When the surface reaction N2H4(ads) → 2 NH2(ads) on Mo(110) with 1.7 preadsorbed Cp ligands per nm² (slab cell with a surface area of 1.75 nm²) is calculated with harmonic transition-state theory on rev-vdW-DF2 (remark: this method missed its lab check on clean surfaces' barriers; any barrier to entering the layer is left out), the common logarithm of the reaction probability per surface collision from the gas phase at 300 °C, layer blocking not included is 0.0.